DFT results

compound & case & theory & remark & result \\
\hline
(10-10)-oriented 180° domain wall in MgTe with the wurtzite structure & zigzag inversion domain boundary of IDB* type, (0001) biaxial strain of +3% & r²SCAN+rVV10 & not checked against measurements; small changes of the gap are unreliable & calculated E_gap (of a single domain, on the supercell's k-mesh) 2.79 eV; calculated E_gap (with the walls, on the supercell's k-mesh) 2.76 eV; valence band maximum relative to that of a single domain 0.03 eV; conduction band offset relative to a single domain 0.00 eV \\
layered hexagonal phase of Al0.67Sc0.33N with an indium cation fraction of 4.17%, constrained to stay flat & cell and ions relaxed to zero stress, single Al30Sc16In2N48 SQS cell & HSE06 on r²SCAN+rVV10 geometries & this method missed its lab check & calculated E_gap (counting any defect levels) 2.82 eV \\